| Compound | Space group | Case | Functional | Result |
|---|---|---|---|---|
| HfZrN2 (110) surface | P4/mmm | film thickness 4.5 Å | DFT-PBEsol | ⟨d_NN⟩ 2.197 Å; slab thickness between the outermost nuclei 2.346 Å; shortest interatomic distance 2.160 Å |
| CsCNS (100) surface | Pnma | film thickness 8.2 Å | DFT-PBE | surface formation energy 0.08 J/m² |
| Li2TaNbO6 | R-3 | - | DFT-PBE | volume 10.9 Å³/atom |
| HfZrTi2Si8 | Cm | W-for-Ti substitution, sublattice concentration 1/4 | PET-OMat-S (machine-learned potential) | substitutional energy 1.76 eV |